DFT results

Q: What does HISS + one-dimensional multiphonon theory with HSE06 coupling give for Ge on Si's site next to a vacancy of C in 4H-SiC (P63mc) (on the hexagonal site of Si and the quasi-cubic site of C, net spin 0 μB at charge 0 and 1 μB at charge -1, in a metastable form at charge -1) (remark: from an extrapolated curve; such values missed their lab check badly, and real capture can be far faster)?
A: The σn (direct multiphonon, 300 K, q = 0) is 3.5e-16 cm².